{"compound": "stannic sulfide (SnS₂)", "space_group": "P2₁/c", "method": "HSE06+D3", "volume per atom [Å3/atom]": 29}
{"compound": "MgSSeZn", "space_group": "P6₃mc", "method": "WC", "volume per atom [Å3/atom]": 22}
{"compound": "Cr₃GaHfSe₈", "space_group": "R3m", "system": "parallel spin alignment", "method": "r²SCAN", "volume per atom [Å3/atom]": 23}
{"compound": "GeLi₂Se₄Sr", "space_group": "I4̄2m", "system": "at 1.5 gigapascals", "method": "SCAN", "volume per atom [Å3/atom]": 23}